According to r²SCAN+rVV10, N₂O on fluorinated anatase TiO₂(101), 5.2 terminal + 5.2 bridging F per nm² (0.86 intact molecules per nm²) has a shortest nonbonded O···Ti distance between adsorbate O and surface Ti of 3.69 angstrom, a largest-magnitude change in N-O bond length on adsorption (signed) of 0.003 angstrom and a largest change in N–N bond distance upon adsorption of -0.001 angstrom.